DFT results

Cu2GaAlS4 (Fmm2, No. 42) by HSE06 hybrid DFT -> average volume per atom 19 Å^3/atom
Bi2Ge3O9 (P6_3/m, No. 176), Ni-on-Ge substitution, 1 in 6 by DFT (PBEsol) -> substitutional energy 4.9 eV
orthorhombic SiP2 (Pnma), sheet, 1 layer by HISS -> electron affinity χ 3.9 eV
Sr2Pt2InSn3 (Cm, No. 8), (010) facet, 4.4 Å film by HSE06 hybrid DFT (remark: doubtful: it includes the strain energy of another functional's geometry) -> surface energy σ 0.9 J/m^2
In5AlAs6 (P31m), neutral In vacancy (site 1 of 2), 36-atom cell by r²SCAN+D3(BJ)-ATM (remark: doubtful) -> total magnetic moment per cell 0.500 μB, maximum site-projected spin moment 0.079 μB
Mg4ZrTi3O12 (P-1) by MACE-MPA-0 (machine-learned potential) -> Hill shear modulus 94.68 GPa, VRH Young's modulus 240.9 GPa, Γ-point frequency of the computational cell's topmost phonon branch 761.8 1/cm, Poisson's ratio (Voigt–Reuss–Hill average) 0.272, speed of sound (longitudinal, polycrystalline) 8.575 km/s, speed of sound (shear waves, polycrystal) 4.796 km/s
alpha-TeVO4 (P21/c), (001) surface, 12.1 Å film by MACE-MPA-0 (machine-learned potential) -> surface energy σ 0.4 J/m^2
NiCu6Al (P4/mmm, No. 123), Au-on-Cu substitution (next to 2 Al, 8 Cu and 2 Ni), 1 in 24 by MACE-MPA-0 (machine-learned potential) -> substitutional energy 0.0 eV
MgY3Ag4 (P4/mmm, No. 123), neutral Mg vacancy, 32-atom cell by r2SCAN meta-GGA -> mean density of states in a window of roughly ±0.4 eV centred on EF 0.697 states/eV per atom
RbLiSnBr5Cl (P1) by DFT (PBEsol) -> CBM effective mass 0.72 m0
Ca5PdGa2 (Fmmm), In substituting for Ga, 1 in 8 by DFT (PBEsol) -> substitutional energy 0.2 eV
URuGa5 (P4/mmm, No. 123) by DFT (PBEsol) -> lattice parameter along the a axis 4.285 Å, unit cell dimension c 6.686 Å [experimental value: c = 6.8 Å (HoGa5Co type)]